- CaAl₂Te₄, (100)-oriented slab, ~12 Å thick, indexed on the ordered crystal's axes: PBEsol electron affinity χ 3.92 eV
- Ge₃Si₂C (I-4m2, tetragonal), (100) face, d_slab = 3.7 Å, hydrogen termination: LDA electron affinity χ 3.67 eV
- Sn₂SSe₃ (P2/m, monoclinic), free-standing 2D crystal, 2L: rev-vdW-DF2 electron affinity χ 5.50 eV
- CaLaAsSe (R3m, rhombohedral), (11-20) face, thickness t = 12.8 Å: BEEF-vdW electron affinity χ 3.28 eV
- InAt3 (C2/m), sheet, 2 layers: MS-B86bl electron affinity χ 4.28 eV
- Pb2CdSe3 (P-3m1), (10-10) surface, 14.6 Å film: vdW-DF-C09 electron affinity χ 3.88 eV
- Ga₄AlAs₅ (Cm, monoclinic), (010) face, thickness t = 4.0 Å: LDA electron affinity χ 3.73 eV
- MgSnN2 (I-42d), (110) surface, 6.8 Å film: PBEsol electron affinity χ 4.39 eV
- AgHg2AlSe4 (I-42m), (100) surface, 6.0 Å film: PBEsol electron affinity χ 4.17 eV
- Mo₂SeS₃, free-standing 2D crystal: WC (remark: doubtful) electron affinity χ 4.27 eV
- CdAt₂ (P-3m1, trigonal), free-standing 2D crystal, 1-layer: r2SCAN+D3(BJ) electron affinity χ 3.69 eV
- ZrNiGe (Pnma, orthorhombic), (010) face, thickness t = 3.9 Å: HSE06 (remark: doubtful) electron affinity χ 4.21 eV
- FrSeO₂F (P2₁/m, monoclinic), (010) face, thickness t = 16.5 Å: rev-vdW-DF2 electron affinity χ 2.91 eV
- Mg₂Pb₃S₃Se₂ (R-3m, rhombohedral), (11-20) face, thickness t = 8.0 Å: r2SCAN electron affinity χ 3.14 eV
- Pb₂SnS₂Te (P-3m1, trigonal), (11-20) face, thickness t = 8.5 Å: HSEsol electron affinity χ 3.35 eV
- Pt₂S₃Se, free-standing 2D crystal: r2SCAN electron affinity χ 4.57 eV
- Fr₂NaInF₆ (Fm-3m, cubic), (110) face, thickness t = 12.7 Å: r2SCAN+SOC electron affinity χ 2.15 eV
- VTaO₄ (P2₁/c, monoclinic), (001) face, thickness t = 7.5 Å: HSE06 electron affinity χ 3.67 eV
- Te₂Se, neutral Se-on-Te antisite defect (3-fold site) in a sheet, supercell of 48 atoms: LDA (remark: doubtful) electron affinity χ 5.32 eV
- Rb2SiF6 (Fm-3m), (110) surface, 11.9 Å film: PBEsol electron affinity χ 1.36 eV
- Rb2CuTaSe4 (Fddd), (010) surface, 13.8 Å film: PBEsol electron affinity χ 2.91 eV
- K₂MgSnTe₄ (I-42m, tetragonal), (100) face, thickness t = 17.1 Å: SOGGA electron affinity χ 4.26 eV
- CaYAgS₃ (P2₁/m, monoclinic), (100) face, thickness t = 21.9 Å: r2SCAN electron affinity χ 4.49 eV
- K₅AuI₄ (I4/mmm, tetragonal), (001) face, thickness t = 17.3 Å: HSEsol electron affinity χ 2.08 eV
- LiCdPSe₄ (I-4, tetragonal), (100) face, thickness t = 6.2 Å: MGGAC electron affinity χ 3.66 eV
- Al2O3 (C2/c), (110) surface, 9.3 Å film: HSE06 electron affinity χ 3.36 eV [expt.: Al2O3 (phase not stated): electron affinity 1.35 eV]
- RuAsSe (P2₁/c, monoclinic), (100) face, thickness t = 11.2 Å: MVS electron affinity χ 4.95 eV
- Cd5S2Te3 (Imm2), (100) surface, 4.4 Å film: r2SCAN electron affinity χ 3.42 eV
- As₂Te₃, free-standing 2D crystal: r2SCAN+D3(BJ) electron affinity χ 4.24 eV
- MgHfPt₂Bi₂ (I-42d, tetragonal), (110) face, thickness t = 9.1 Å: HSE06 (remark: doubtful) electron affinity χ 3.98 eV
- Ba2MgP2 (Cmc21), (100) surface, 6.6 Å film: r2SCAN electron affinity χ 2.78 eV
- Cu₂CdGeSeTe₃ (Cm, monoclinic), (010) face, thickness t = 12.8 Å: HSE06 electron affinity χ 4.32 eV